Computed values

| Compound | Case | Theory | Remark | Ea of the reverse step, with the products adsorbed apart as the reference [eV] |
|---|---|---|---|---|
| reaction of adsorbed Si2H6 with adsorbed F to give adsorbed SiH3SiH2 and adsorbed HF on Mo(110) pre-covered with 7.1 F atoms per nm² | lateral cell area: 1.12 nm² | RPBE//rev-vdW-DF2 | the layer rearranges into a higher form than its reference, and a lower one may exist; an adsorbed state may be short-lived; an adsorbate has partly split | 1.68 |